With PBEsol, we obtain for the (010) surface of Li2GaAlO4 [No. 12] (7.1 Å slab) an average nearest-neighbor distance ⟨d_NN⟩ of 1.892 Å, a vertical distance between the film's topmost and bottommost nuclei of 5.822 Å and a minimum interatomic distance of 1.751 Å.
With MACE-MPA-0+D3(BJ) (machine-learned potential), we obtain for CdZn5S4TeSe [No. 8] a formation enthalpy of -0.71 eV atom⁻¹.
Calculations on the (100) surface of Al3PAs2 [No. 119] (9.9 Å slab) with LDA yield an average nearest-neighbor distance ⟨d_NN⟩ of 2.382 Å, a vertical distance between the film's topmost and bottommost nuclei of 8.397 Å and a minimum interatomic distance of 2.325 Å.
With r2SCAN, we obtain for P substituting for Te (next to 1 Hg and 3 Zn) in HgZnTe2 [P63mc] (6.25% P) a cell length a of 4.412 Å, a unit cell dimension c of 14.74 Å, an average of the 4 shortest interatomic distances from the doping site of 2.388 Å and a change in average atomic volume of -2.701 %.